DFT results

formula  case  method  remark  change in the mean binding-energy difference O 1s less In 3d (relative to crystalline In2O3, highest of 8 quenched samples) [eV]  run-to-run scatter (1σ, 8 melt-quench runs) of the change in average ΔE_B(O 1s − In 3d) [eV]  change in the mean binding-energy difference O 1s less Zn 2p (relative to crystalline ZnO, mean over 8 quenched samples) [eV]  change in the mean binding-energy difference O 1s less Zn 2p (relative to crystalline ZnO, lowest of 8 quenched samples) [eV]  change in the mean binding-energy difference O 1s less Zn 2p (relative to crystalline ZnO, highest of 8 quenched samples) [eV]  run-to-run scatter (1σ, 8 melt-quench runs) of the change in average ΔE_B(O 1s − Zn 2p) [eV]
amorphous InGaZnO4 of low density (5.53 g/cm³)  defect-free  r²SCAN ΔSCF  such values missed their lab check; a learned potential made the glass  0.26  0.10  -0.31  -0.45  -0.12  0.11